Crystal  Symmetry  Theory  Result
TiV4PdSb2  P-4m2  r2SCAN  D$_{calc}$ 7.82 g cm⁻³; energy relative to competing phases 128 meV/atom; E$_{coh}$ 4.34 eV atom⁻¹; DOS at the Fermi level 0.62 per eV per atom
C$_4$Ca$_3$N$_8$Tl$_2$  C2/m  r²SCAN+rVV10  D$_{calc}$ 4.13 g cm⁻³; energy relative to competing phases 26 meV/atom; E$_{coh}$ 5.46 eV atom⁻¹